Simulation summary

formula  space group  case  functional  remark  result
amorphous InGaZnO4 (cooled at 270 K/ps)  -  O atom (neighbours Ga at 1.91 Å (which has 4 O), Zn at 1.97 Å (4 O), Zn at 2.05 Å (5 O), In at 2.63 Å (6 O); 1.75 Å from the defect) at an O vacancy (charge +2; the missing O was bonded to 1 In, 1 Ga and 1 Zn; nearest metals Ga at 1.7 Å, Zn at 2.4 Å, In at 2.9 Å, Zn at 3.1 Å and In at 3.6 Å)  LAK ΔSCF on r2SCAN geometries  not checked against measurements; a learned potential made the glass; the structure isn't a minimum in HSE06; without the cell's charged background, about 0.2 eV higher per unit of positive charge  O 1s BE shift vs. mean O BE of the defect-free film 0.49 eV
alpha-quartz SiO2  P3221  As on Si's site next to Ge on Si's site, charge -1, atom: O with 1 Ge at 1.72 Å and 1 As at 1.82 Å, 1.7 Å from the defect  r2SCAN ΔSCF  such values missed their lab check  ΔBE(O 1s) vs. defect-free bulk -2.05 eV; initial-state contribution to the O 1s core-level shift relative to the perfect crystal -0.99 eV; final-state relaxation contribution to the O 1s BE shift from the perfect-lattice value -1.06 eV